DFT results

When HgInPSe in R3m is calculated with Boltzmann equation in the hybrid HSE06, the coherence fraction κC/κL at room temperature (HSE06, BTE) is 1.67 %, the ratio of maximum to minimum directional lattice thermal conductivity at room temperature from the Boltzmann transport equation with HSE06 is 1.67, the phonon thermal conductivity κph in the direction where it is lowest, from the Boltzmann equation with HSE06 at room temperature is 2.04 W m-1 K-1, the average phonon linewidth-to-frequency ratio at room temperature from the Boltzmann transport equation with HSE06 is 3.37 % and the Tr(κph)/3 at room temperature at the HSE06 level is 2.96 W m-1 K-1.

We ran Boltzmann equation in the hybrid HSE06 on CuGeSiP₃ in Cm and found that its coherence fraction κC/κL at room temperature (HSE06, BTE) is 0.25 %, its ratio of maximum to minimum directional lattice thermal conductivity at room temperature from the Boltzmann transport equation with HSE06 is 1.60, its phonon thermal conductivity κph in the direction where it is lowest, from the Boltzmann equation with HSE06 at room temperature is 20.72 W m-1 K-1, its average phonon linewidth-to-frequency ratio at room temperature from the Boltzmann transport equation with HSE06 is 0.80 % and its Tr(κph)/3 at room temperature at the HSE06 level is 26.1 W m-1 K-1.

We ran Boltzmann equation in the hybrid HSE06 on La₂SeS₂ in P-3m1 and found that its coherence fraction κC/κL at room temperature (HSE06, BTE) is 3.00 %, its ratio of maximum to minimum directional lattice thermal conductivity at room temperature from the Boltzmann transport equation with HSE06 is 1.07, its phonon thermal conductivity κph in the direction where it is lowest, from the Boltzmann equation with HSE06 at room temperature is 2.54 W m-1 K-1, its average phonon linewidth-to-frequency ratio at room temperature from the Boltzmann transport equation with HSE06 is 2.30 % and its Tr(κph)/3 at room temperature at the HSE06 level is 2.6 W m-1 K-1.

We ran Boltzmann equation in the hybrid HSE06 on Al₂Zn₃SeS₅ in R3 and found that its coherence fraction κC/κL at room temperature (HSE06, BTE) is 1.45 %, its ratio of maximum to minimum directional lattice thermal conductivity at room temperature from the Boltzmann transport equation with HSE06 is 1.10, its HSE06 lattice thermal conductivity along the least conductive direction at room temperature is 8.40 W m-1 K-1, its average phonon linewidth-to-frequency ratio at room temperature from the Boltzmann transport equation with HSE06 is 1.37 % and its average lattice thermal conductivity at room temperature from the Boltzmann transport equation (HSE06) is 8.91 W m-1 K-1.

We ran Boltzmann equation in the hybrid HSE06 on ordered ZnGe₀.₅Si₀.₅P₂ in I-4 and found that its coherence fraction κC/κL at room temperature (HSE06, BTE) is 0.29 %, its ratio of maximum to minimum directional lattice thermal conductivity at room temperature from the Boltzmann transport equation with HSE06 is 1.00, its phonon thermal conductivity κph in the direction where it is lowest, from the Boltzmann equation with HSE06 at room temperature is 30.05 W m-1 K-1, its average phonon linewidth-to-frequency ratio at room temperature from the Boltzmann transport equation with HSE06 is 0.73 % and its Tr(κph)/3 at room temperature at the HSE06 level is 30.1 W m-1 K-1.

We ran Boltzmann equation in the hybrid HSE06 on GaAg₂BSe₄ in I-4 and found that its coherence fraction κC/κL at room temperature (HSE06, BTE) is 15.42 %, its ratio of maximum to minimum directional lattice thermal conductivity at room temperature from the Boltzmann transport equation with HSE06 is 1.27, its phonon thermal conductivity κph in the direction where it is lowest, from the Boltzmann equation with HSE06 at room temperature is 0.74 W m-1 K-1, its average phonon linewidth-to-frequency ratio at room temperature from the Boltzmann transport equation with HSE06 is 4.13 % and its Tr(κph)/3 at room temperature at the HSE06 level is 0.87 W m-1 K-1.

We ran Boltzmann equation in the hybrid HSE06 on wurtzite-derived MoZn₃N₄ and found that its coherence fraction κC/κL at room temperature (HSE06, BTE) is 0.95 %, its ratio of maximum to minimum directional lattice thermal conductivity at room temperature from the Boltzmann transport equation with HSE06 is 1.22, its phonon thermal conductivity κph in the direction where it is lowest, from the Boltzmann equation with HSE06 at room temperature is 27.84 W m-1 K-1, its average phonon linewidth-to-frequency ratio at room temperature from the Boltzmann transport equation with HSE06 is 1.31 %, its average lattice thermal conductivity at room temperature from the Boltzmann transport equation (HSE06) is 30.36 W m-1 K-1 and its isotropically averaged κph for 50 nm grains at room temperature at the HSE06 level is 8.2 W m-1 K-1.

We ran Boltzmann equation in the hybrid HSE06 on wolframite NbInO₄ and found that its coherence fraction κC/κL at room temperature (HSE06, BTE) is 4.33 %, its ratio of maximum to minimum directional lattice thermal conductivity at room temperature from the Boltzmann transport equation with HSE06 is 1.84, its phonon thermal conductivity κph in the direction where it is lowest, from the Boltzmann equation with HSE06 at room temperature is 6.38 W m-1 K-1, its average phonon linewidth-to-frequency ratio at room temperature from the Boltzmann transport equation with HSE06 is 1.80 %, its average lattice thermal conductivity at room temperature from the Boltzmann transport equation (HSE06) is 9.18 W m-1 K-1 and its isotropically averaged κph for 20 nm grains at room temperature at the HSE06 level is 4.03 W m-1 K-1.